DFT results

- tetragonal Zr5Ga2Sn in I4/mcm, tetragonal: r²SCAN principal EFG component Vzz at the Ga site 4.21 ×10²¹ V/m², EFG asymmetry parameter η at the Ga site 0.79, absolute value of the nuclear quadrupole coupling constant of gallium 17.4 MHz, Ga NQR frequency ν_NQR (highest line) 9.58 MHz, principal EFG component Vzz at the Sn site 3.12 ×10²¹ V/m², EFG asymmetry parameter η at the Sn site 0.00